Simulation summary

| crystal | space group | system | method | remark | result |
|---|---|---|---|---|---|
| thallium aluminum sulfide (TlAlS2) | I-4m2, tetragonal | in the unit cell of KAlS2 | r2SCAN | - | mean distance to the closest neighbouring atom 2.525 Å; avg. NN distance at the Tl site (16 neighbors) 3.520 Å |
| Ga7N3Sb2As2 | P1, triclinic | - | MS2 | doubtful: it includes the strain energy of another functional's geometry | energy of mixing ΔE_mix (reference states: Ga7N3As4 and Ga7N3Sb4, both in space group R3) 18.25 meV/atom |